DFT results

the reaction O2* → 2 O* on Ru(0001) precovered with 5.9 O per nm², 1.02 nm² cell by harmonic transition-state theory on rev-vdW-DF2 (remark: this method missed its lab check on clean surfaces' barriers; any barrier to entering the layer is left out; no saddle, as the path falls straight to the products) -> decadic logarithm of the reactive sticking coefficient at 300 °C in the absence of blocking by the layer 0.0
bond-breaking step BH3* → BH2* + H* on chlorine-precovered molybdenum (110), 8.9 Cl nm⁻², surface cell area 1.12 nm² by harmonic transition-state theory on r2SCAN+rVV10//rev-vdW-DF2 (remark: the same calculation in rev-vdW-DF2 missed its lab check on clean surfaces' barriers; any barrier to entering the layer is left out) -> decadic logarithm of the reactive sticking coefficient at 300 °C in the absence of blocking by the layer 0.0